Computed values

[DFT (r2SCAN)] Zr2Mo3Si4 (Pnma): formation energy = -0.73 eV per atom
[DFT (r2SCAN)] ordered Na0.5Li1.5MoTcO6 (Pn-3): formation energy = -2.04 eV per atom
[DFT (r2SCAN)] CsAg(NO3)F (P-6m2): formation energy = -1.05 eV per atom
[r2SCAN+rVV10] ZrMoO5 (P21/c): formation energy = -2.82 eV per atom
[DFT (r2SCAN)] cubic Laves phase LaAl2 (Fd-3m): formation energy = -0.54 eV per atom; vs measured: formation enthalpy -150.7 kJ/mol
[r2SCAN+rVV10] BiIr2O7 (C2/c): formation energy = -0.93 eV per atom
[DFT (r2SCAN)] HfZn (Pm-3m), spin-paired calculation: formation energy = -0.23 eV per atom
[hybrid DFT (HSE06)] MgBe3GeB3P3O18 (P-6c2): formation energy = -2.46 eV per atom
[DFT (r2SCAN)] CoSi2P4 (C2): formation energy = -0.15 eV per atom
[r2SCAN+rVV10] IrSb2O5 (Cc): formation energy = -1.26 eV per atom
[DFT (r2SCAN)] V2NiH6 (C2/m): formation energy = -0.14 eV per atom
[DFT (r2SCAN)] HfMnSn2 (P21): formation energy = -0.13 eV per atom
[DFT (r2SCAN)] ZnGaAsPo (R3m): formation energy = -0.31 eV per atom
[optB86b-vdW] tetragonal TlInSe2: formation energy = -0.52 eV per atom
[DFT (r2SCAN)] Cu2AuSn (Pmmn): formation energy = 0.01 eV per atom
[DFT (r2SCAN)] Ca2RhSi (Cmcm): formation energy = -0.59 eV per atom
[r2SCAN+rVV10] GeTa2O7 (Ibam): formation energy = -2.67 eV per atom
[r2SCAN+rVV10] Co2Sb2Se5 (Pmn21): formation energy = -0.23 eV per atom
[r2SCAN+rVV10] RbTiTe2 (R-3m): formation energy = -1.02 eV per atom
[r2SCAN+rVV10] CuCo2Se3 (P21/m): formation energy = -0.19 eV per atom
[optB86b-vdW] AsSeS (C2/m): formation energy = -0.05 eV per atom
[r2SCAN+rVV10] BiCuVO6 (P-31m): formation energy = -1.45 eV per atom
[DFT (r2SCAN)] AuScO (P-1): formation energy = -2.36 eV per atom
[DFT (r2SCAN)] BaY2S4 (Cmcm): formation energy = -2.46 eV per atom
[r2SCAN+rVV10] MgZrAs2Se6 (R3): formation energy = -0.72 eV per atom
[DFT (r2SCAN)] SrGa2GeN4 (P31): formation energy = -0.57 eV per atom
[DFT (r2SCAN)] Ba2PdMoTe4 (P1), no spin: formation energy = -1.15 eV per atom
[r2SCAN+rVV10] Zn3HfPN5 (Cmc21): formation energy = -0.83 eV per atom
[hybrid DFT (HSE06)] Fe2O(AsO4) (C2/c): formation energy = -1.54 eV per atom
[DFT (r2SCAN)] LaAlZrO5 (P21/c): formation energy = -3.52 eV per atom
[r2SCAN+rVV10] Cu2MoO6 (Pbcn): formation energy = -1.21 eV per atom
[r2SCAN+U] Ru2VO5 (Cc): formation energy = -1.56 eV per atom